First-principles data

zircon-type HfSiO₄, Er_Si defect by DD-RSH-CAM (remark: this charge state isn't settled) -> nearest-neighbour Er–O distance, charge state +3 1.98 Å, off-center displacement of Er (charge state +3) 1.54 Å, nearest-neighbour Er–O distance, charge state +2 2.02 Å, off-center displacement of Er (charge state +2) 1.39 Å, nearest-neighbour Er–O distance, charge state +1 2.00 Å, off-center displacement of Er (charge state +1) 0.63 Å
cubic Sc₂O₃ (Ia3̄), Er_Sc defect, at the 24d position, 6 × O at ⟨d⟩ = 2.12 Å by r2SCAN (remark: this charge state isn't settled) -> nearest-neighbour Er–O distance, charge state +1 2.12 Å, off-center displacement of Er (charge state +1) 0.03 Å